compound & theory & remark & result \\
\hline
the reaction SiCl2* → SiCl* + Cl* on Mo(111) & harmonic transition-state theory on rev-vdW-DF2 & this method missed its lab check on barriers; further bonds break past the saddle & log10 of the forward rate coefficient in s⁻¹ at 200 °C 12.1; log10 of the forward rate coefficient in s⁻¹ at 300 °C 12.2; log10 of the forward rate coefficient in s⁻¹ at 400 °C 12.3; log10 of the site-normalized backward rate constant in s⁻¹ at unit coverages, 300 °C 0.7; base-10 logarithm of the reactive sticking coefficient at 300 °C 0.0 \\
*CH3C(CH)O → *CH2C(CH)O + *H on NiSi2(111) (Si-terminated) & harmonic transition-state theory on optB88-vdW//rev-vdW-DF2 & the same calculation in rev-vdW-DF2 missed its lab check on barriers & log10 of the forward rate coefficient in s⁻¹ at 200 °C 1.3; log10 of the forward rate coefficient in s⁻¹ at 300 °C 3.2; log10 of the forward rate coefficient in s⁻¹ at 400 °C 4.5; log10 of the site-normalized backward rate constant in s⁻¹ at unit coverages, 300 °C 9.3 \\